Calculated properties

HBr on bare WC(0001) (W termination), coverage 1.14 × 10¹⁴ cm⁻², molecular state
functional: vdW-DF2
remark: at best metastable, as a reacted form is lower in r2SCAN+rVV10
shortest interfacial Br-W bond, adsorbate Br to substrate W: 3.02 Å